At the HSE06 level, La4SnSeS2 (space group I-4m2) shows a formation energy of -1.9 eV per atom.

According to r2SCAN+SOC, SrGaSi (space group Pmmm) has a volume of 24 Å³ per atom.

According to PBEsol, Sn₂Ge₃Se₂Te₃ (space group Cm) has a mean distance from Te to its 6 nearest neighbours of 3.021 Å.

According to r2SCAN, PdRhCo₃ (space group Cmmm) has a net magnetic moment of 1.4 μB per atom.

At the LDA level, Cs₂Ga₂BiAsO (space group Cm) shows a volume of 27 Å³ per atom.

At the LDA+U+SOC level, Lu2PdAg (space group P4/mmm) (remark: doubtful) shows a density of states within about 0.2 eV of the Fermi level of 0.570 states/eV per atom.

According to SCAN+rVV10, MnZn3Te4 (space group P-42m) has a largest spin moment on one atom of 4.298 μB.

At the HSE06 level, FrCs₄HBr₄ (space group I4/m) (under uniaxial strain of +3% in the [100] direction, other dimensions fixed) shows a calculated band gap of 3.7 eV.

At the PBEsol level, HfTiN₂O (space group I4mm) ((110) biaxial strain, ε∥ = +1.6%, ε⊥ = 0) (remark: doubtful) shows a static dielectric constant of 30.

According to r2SCAN+D3(BJ), Sb2Se (space group P4/nmm) has a volume of 28 Å³ per atom.

According to mBEEF, Rh₂CdGa₃ (space group Fmmm) has a density of states within about 0.2 eV of the Fermi level of 0.389 states/eV per atom.

At the PBEsol level, dinickel germanide (space group P6₃/mmc) ((112̄0) biaxial strain, ε = +1%) (remark: without LO-TO splitting) shows a highest zone-center phonon frequency of 301 cm⁻¹.